Simulation summary

Within r2SCAN + SOC, electron carriers in orthorhombic BaMgP<sub>2</sub>Sr in Cmc2<sub>1</sub> is found to have a Seebeck coefficient at 900 K (doping 1e+18 per cm³) of -640 μV/K, a Seebeck coefficient at 900 K (doping 1e+19 per cm³) of -444 μV/K, a Seebeck coefficient at 900 K (doping 1e+20 per cm³) of -259 μV/K and a Seebeck coefficient at 900 K (doping 1e+21 per cm³) of -116 μV/K.
Mobile holes (h⁺) in triclinic C<sub>14</sub>H<sub>26</sub>N<sub>2</sub>O<sub>12</sub>Zn in P-1 was studied in r2SCAN + SOC (remark: The holes are so heavy that they may hop rather than move in bands, which the calculation assumes), where its Seebeck coefficient at 900 K (doping 1e+18 per cm³) equals 733 μV/K, its Seebeck coefficient at 900 K (doping 1e+19 per cm³) equals 534 μV/K, its Seebeck coefficient at 900 K (doping 1e+20 per cm³) equals 335 μV/K and its Seebeck coefficient at 900 K (doping 1e+21 per cm³) equals 129 μV/K.
Electron carriers in trigonal Se<sub>2</sub>Te in P-3m1 was studied in r2SCAN + SOC (remark: The undoped crystal's own electrons and holes change the coefficient by 10 μV/K or more up to 10¹⁸ per cm³ at 300 K, up to 10¹⁹ at 600 K and up to 10²⁰ at 900 K, and the second set's often at heavier doping and lower temperature too. Those values, of which some even have their sign reversed, hang on the gap, and on giving electrons and holes the same relaxation time. r2SCAN usually makes a gap too narrow. HSE06 gives these bands a gap of 0.15 eV), where its Seebeck coefficient at 900 K (doping 1e+18 per cm³) equals 19 μV/K, its Seebeck coefficient at 900 K (doping 1e+19 per cm³) equals -18 μV/K and its Seebeck coefficient at 900 K (doping 1e+20 per cm³) equals -136 μV/K.
Electron carriers in chalcopyrite GeSb<sub>2</sub>Zn was studied in r2SCAN + SOC (remark: The undoped crystal's own electrons and holes change the coefficient by 10 μV/K or more up to 10¹⁸ per cm³ at 300 K, up to 10¹⁹ at 600 K and up to 10²⁰ at 900 K, and the second set's often at heavier doping and lower temperature too. Those values hang on the gap, and on giving electrons and holes the same relaxation time. r2SCAN usually makes a gap too narrow. HSE06 gives these bands a gap of 0.47 eV), where its Seebeck coefficient at 900 K (doping 1e+18 per cm³) equals -106 μV/K, its Seebeck coefficient at 900 K (doping 1e+19 per cm³) equals -160 μV/K, its Seebeck coefficient at 900 K (doping 1e+20 per cm³) equals -209 μV/K and its Seebeck coefficient at 900 K (doping 1e+21 per cm³) equals -90 μV/K.
Within r2SCAN + SOC, electron carriers in cubic ordered Mg<sub>0.75</sub>Zn<sub>0.25</sub>Se in P-43m is found to have a Seebeck coefficient at 900 K (doping 1e+18 per cm³) of -435 μV/K, a Seebeck coefficient at 900 K (doping 1e+19 per cm³) of -243 μV/K and a Seebeck coefficient at 900 K (doping 1e+20 per cm³) of -95 μV/K.
Within r2SCAN + SOC, mobile holes (h⁺) in rhombohedral O<sub>3</sub>SnSr in R-3c is found to have a Seebeck coefficient at 900 K (doping 1e+18 per cm³) of 823 μV/K, a Seebeck coefficient at 900 K (doping 1e+19 per cm³) of 625 μV/K, a Seebeck coefficient at 900 K (doping 1e+20 per cm³) of 427 μV/K and a Seebeck coefficient at 900 K (doping 1e+21 per cm³) of 232 μV/K.
Electron carriers in rhombohedral Ag<sub>3</sub>S<sub>8</sub>Sc<sub>3</sub>Ti in R-3m was studied in HSE06 + SOC, where its Seebeck coefficient at 900 K (doping 1e+18 per cm³) equals -803 μV/K, its Seebeck coefficient at 900 K (doping 1e+19 per cm³) equals -607 μV/K, its Seebeck coefficient at 900 K (doping 1e+20 per cm³) equals -408 μV/K and its Seebeck coefficient at 900 K (doping 1e+21 per cm³) equals -209 μV/K.
Mobile holes (h⁺) in triclinic Zn<sub>3</sub>(AsO<sub>4</sub>)<sub>2</sub>·4H<sub>2</sub>O in P-1 was studied in r2SCAN + SOC (remark: The holes are so heavy that they may hop rather than move in bands, which the calculation assumes), where its Seebeck coefficient at 900 K (doping 1e+18 per cm³) equals 854 μV/K, its Seebeck coefficient at 900 K (doping 1e+19 per cm³) equals 656 μV/K, its Seebeck coefficient at 900 K (doping 1e+20 per cm³) equals 458 μV/K and its Seebeck coefficient at 900 K (doping 1e+21 per cm³) equals 260 μV/K.
Mobile holes (h⁺) in valentinite (O<sub>3</sub>Sb<sub>2</sub>) was studied in HSE06 + SOC, where its Seebeck coefficient at 900 K (doping 1e+18 per cm³) equals 675 μV/K, its Seebeck coefficient at 900 K (doping 1e+19 per cm³) equals 477 μV/K, its Seebeck coefficient at 900 K (doping 1e+20 per cm³) equals 285 μV/K and its Seebeck coefficient at 900 K (doping 1e+21 per cm³) equals 129 μV/K.
Mobile holes (h⁺) in triclinic BiNbO<sub>6</sub>Ti in P1 was studied in r2SCAN + SOC, where its Seebeck coefficient at 900 K (doping 1e+18 per cm³) equals 769 μV/K, its Seebeck coefficient at 900 K (doping 1e+19 per cm³) equals 571 μV/K, its Seebeck coefficient at 900 K (doping 1e+20 per cm³) equals 372 μV/K and its Seebeck coefficient at 900 K (doping 1e+21 per cm³) equals 173 μV/K.
Within HSE06 + SOC, mobile holes (h⁺) in cubic ordered Cd<sub>0.75</sub>Zn<sub>0.25</sub>Se in P-43m is found to have a Seebeck coefficient at 900 K (doping 1e+18 per cm³) of 678 μV/K, a Seebeck coefficient at 900 K (doping 1e+19 per cm³) of 480 μV/K, a Seebeck coefficient at 900 K (doping 1e+20 per cm³) of 288 μV/K and a Seebeck coefficient at 900 K (doping 1e+21 per cm³) of 132 μV/K.
Within HSE06 + SOC, holes in AuTeI in P21/c is found to have a Seebeck coefficient at 900 K (doping 1e+18 per cm³) of 556 μV/K, a Seebeck coefficient at 900 K (doping 1e+19 per cm³) of 486 μV/K, a Seebeck coefficient at 900 K (doping 1e+20 per cm³) of 293 μV/K and a Seebeck coefficient at 900 K (doping 1e+21 per cm³) of 125 μV/K.